{"formula": "Sr2Pd4PtSn3", "sg": "P-4m2", "xc": "r2SCAN", "average Bader charge of Sr [e]": 1.42, "average Bader charge of Pd [e]": -0.71, "average Bader charge of Pt [e]": -0.80, "average Bader charge of Sn [e]": 0.27}
{"formula": "AgLi2GeF8", "sg": "#65", "xc": "r2SCAN", "electron effective mass along the a axis [m_e]": 12, "me* along c [m_e]": 34}